Simulation summary

Within PBEsol ΔSCF on r²SCAN geometries, Sc on Zr's site next to Ta on Zr's site in monoclinic ZrO2 in P21/c (charge 0, atom: Ta with 7 O at 1.94 to 2.24 Å, part of the defect) (remark: such values missed their lab check, which had only other elements; the frozen core may make Ta's shifts 10 to 20% too large) is found to have a Ta 4f BE shift referenced to the tantalum-on-zirconium defect with charge +1 of -0.23 eV.